Computed values

formula  space group  system  theory  remark  principal ²⁹Si hyperfine value (smallest in size) [MHz]  principal ²⁹Si hyperfine value (middle in size) [MHz]  principal ²⁹Si hyperfine value (largest in size) [MHz]
hafnon (HfO4Si)  -  Co_Hf center, charge -3, spin 1, about C2v symmetry, nucleus: Si with 4 O at 1.59 to 1.64 Å, 3.77 Å from the atom with the most spin, mean of 2 alike  HSE06 hybrid DFT  the isotropic part lacks core polarization  -0.40  -0.60  -1.48
3C-SiC  F-43m  Au on Si's site, 3C polytype, charge 0, spin 3/2, about Td symmetry, nucleus: Si with 4 C at 1.88 to 1.89 Å, 6.18 Å from the atom with the most spin, mean of 12 alike  HSE06 hybrid DFT  the isotropic part lacks core polarization  -0.22  -0.28  -1.19
N2OSi2  Cmc21, #36  N_O-N_O associate, charge +1, spin 1/2, about Cs symmetry, nucleus: Si with 1 O at 1.62 Å and 3 N at 1.72 to 1.75 Å, 5.59 Å from the atom with the most spin, mean of 2 alike  HSE06 hybrid DFT  the isotropic part lacks core polarization  -1.37  -1.44  -2.01
Si  -  S_Si-N_i associate, charge 0, spin 1/2, about Cs symmetry, nucleus: Si with 4 Si at 2.35 to 2.36 Å, 3.87 Å from the atom with the most spin  HSE06 hybrid DFT  the cell is far too small for this state; the isotropic part lacks core polarization  -21.4  -21.7  -23.7